Calculated properties

We ran SCAN on YAu2Al (space group Fm-3m, no. 225) and found that its D(E) averaged from about 0.2 eV below to about 0.2 eV above EF is 0.398 states/eV per atom and its Fermi-surface average of vF is 8.624 10⁵ m/s.